Simulation summary

At the B2GP-PLYP-D3(BJ)//ωB97X-D3(BJ) level, the N₂H₃ + H⁻ channel of DEA to gaseous N₂H₄ (parent molecule: hydrazine) (remark: not checked against measurements) shows a reaction threshold energy from thermochemistry at 0 K of 2.85 eV.

According to B2GP-PLYP-D3(BJ)//ωB97X-D3(BJ), the gas-phase ion-pair formation e⁻ + SiH2(NHtBu) → SiH(NHtBu)⁺ + H⁻ + e⁻ (remark: not checked against measurements) has a reaction threshold energy from thermochemistry at 0 K of 9.43 eV.

At the CCSD(T)//ωB97X-D3(BJ) level, the gas-phase ion-pair formation e⁻ + ZnCl(OiPr) → Zn(OiPr)⁺ + Cl⁻ + e⁻ (remark: not checked against measurements) shows a reaction threshold energy from thermochemistry at 0 K of 9.03 eV.

According to ωB97M-V//ωB97X-D3(BJ), the gas-phase ion-pair formation e⁻ + GeH(NMe2) → Ge(NMe2)⁺ + H⁻ + e⁻ (remark: not checked against measurements) has a reaction threshold energy from thermochemistry at 0 K of 8.58 eV.

According to B2GP-PLYP-D3(BJ)//ωB97X-D3(BJ), the Rh(PF₃)⁺ + H + 2e⁻ channel in electron ionization of gaseous RhH(PF₃) (remark: not checked against measurements) has a reaction threshold energy from thermochemistry at 0 K of 10.66 eV.

According to B2GP-PLYP-D3(BJ)//ωB97X-D3(BJ), the gas-phase dissociative electron attachment e⁻ + MoO2MeCl → Mo(O)MeCl + O⁻ (remark: not checked against measurements) has a reaction threshold energy from thermochemistry at 0 K of 5.35 eV.

According to r²SCAN-D4//ωB97X-D3(BJ), the gas-phase dissociative electron attachment e⁻ + Al(nPr)Cl2 → Al(nPr)Cl⁻ + Cl (remark: not checked against measurements) has a reaction threshold energy from thermochemistry at 0 K of 3.69 eV.

According to CCSD(T)//ωB97X-D3(BJ), the electron-induced dipolar dissociation of gaseous CrCl₄ into Cl⁻ and CrCl₃⁺ (remark: not checked against measurements; some of this molecule's thresholds have a large triples correction) has a reaction threshold energy from thermochemistry at 0 K of 9.10 eV.

At the CCSD(T)//ωB97X-D3(BJ) level, the gas-phase dissociative electron attachment e⁻ + Al(iPr)Cl2 → Al(iPr)Cl⁻ + Cl (remark: not checked against measurements) shows a reaction threshold energy from thermochemistry at 0 K of 3.44 eV.

According to CCSD(T)//ωB97X-D3(BJ), the SiF₂Cl⁺ + F + 2e⁻ channel in electron ionization of gaseous SiF₃Cl (remark: not checked against measurements) has a reaction threshold energy from thermochemistry at 0 K of 15.49 eV.

According to CCSD(T)//ωB97X-D3(BJ), the SiHCl₂SiCl₂⁺ + Cl + 2e⁻ channel in electron ionization of gaseous Si₂HCl₅ (parent molecule: pentachlorodisilane) (remark: not checked against measurements) has a reaction threshold energy from thermochemistry at 0 K of 12.07 eV.

At the r²SCAN-D4//ωB97X-D3(BJ) level, the gas-phase dissociative ionization e⁻ + InHEt2 → InEt2 + H⁺ + 2 e⁻ (remark: not checked against measurements) shows a reaction threshold energy from thermochemistry at 0 K of 16.45 eV.

According to PBE0-D3(BJ)//ωB97X-D3(BJ), F atom elimination from CrF₂ upon gas-phase electron capture to leave the CrF⁻ anion (remark: not checked against measurements) has a reaction threshold energy from thermochemistry at 0 K of 4.25 eV.

At the CCSD(T)//ωB97X-D3(BJ) level, gas-phase dissociative electron capture by AlCl(OH₂) producing the rearrangement ion [Al(OH₂)]⁻ and a free Cl atom (remark: not checked against measurements) shows a reaction threshold energy from thermochemistry at 0 K of 2.29 eV.

At the B2GP-PLYP-D3(BJ)//ωB97X-D3(BJ) level, the gas-phase dissociative electron attachment e⁻ + MoCpF2 → MoF2 + Cp⁻ (remark: not checked against measurements; a ground state's spin is unsure) shows a reaction threshold energy from thermochemistry at 0 K of 1.86 eV.

At the r²SCAN-D4//ωB97X-D3(BJ) level, the gas-phase dissociative electron attachment e⁻ + GeF2(NH2) → GeF2 + NH2⁻ (remark: not checked against measurements) shows a reaction threshold energy from thermochemistry at 0 K of 0.91 eV.